Computed values

| Formula | Symmetry | Case | Method | Result |
|---|---|---|---|---|
| trigonal YLuAl2O6 | No. 164 | -2.4% isotropic strain within the (0001) plane | DFT (PBEsol) | mean atomic volume 11.1 A^3/atom |
| trigonal Al3As2Sb | No. 156 | -3% isotropic strain within the (11-20) plane | DFT (PBE) | lowest optical-branch frequency at the BZ center (negative for an imaginary mode) 47.28 1/cm |